Calculated properties

Calculations on HfZrTi₂N₄ [Pmmm] (-0.8% biaxial strain in the (010) plane) with MACE-MPA-0 (machine-learned potential) yield a frequency of the lowest Γ-point optical mode (negative values denote imaginary frequencies) of 99.10 cm⁻¹.
With optB88-vdW, we obtain for hcp Li (+2% uniaxial strain along [11-20]) a mean density of states in a window of roughly ±0.2 eV centred on EF of 0.487 states/eV per atom, an average Fermi velocity of 7.642 10⁵ m/s, a ΔE vs. the undeformed cell of 0.223 meV atom⁻¹ and a σ_uniaxial (tensile > 0) of 0.154 GPa.
Calculations on Al₂WMo [C2/m] (+1% biaxial strain in the (001) plane) with PBE yield a mean density of states in a window of roughly ±0.2 eV centred on EF of 0.521 states/eV per atom and an average Fermi velocity of 6.211 10⁵ m/s.
Calculations on GeSi2 [Cm] (+1.5% biaxial strain in the (001) plane, other dimensions held) with Tersoff (force field) yield a ΔE vs. the undeformed cell of 5.987 meV atom⁻¹ and an average in-plane stress (σxx + σyy)/2 (tensile > 0) of 2.962 GPa.